Calculated properties

Si3CGe2 in Cm, ε_biax = -1% in the (010) plane by r2SCAN => calculated bandgap energy 0.0 eV
Mn3MoBa4O12 in Im-3m by PBE+U => mean atomic volume 13 Å³/atom
Zn3HgS3Se in P3m1 by PET-OMat-S (machine-learned potential) => mean atomic volume 23 Å³/atom
ZnHg2Cd3Te6 in P3m1 by PBEsol => formation energy -0.3 eV/atom
SnPb in R-3m, starting model isostructural with CuPt by WC => formation energy 0.0 eV/atom
SnCoRu2 in Pm-3m by SevenNet-l3i5 (machine-learned potential) => vt (polycrystal) 1.659 km s⁻¹, Debye temperature (elastic) 229.7 K
ScGaO3 in R3 by PBEsol => calculated Eg (direct) 4.045 eV
NbScN2I2 in P-6m2, -1.5% axial strain in the [0001] direction by PBE+D3(BJ) => average strain perpendicular to the loading direction 0.207 %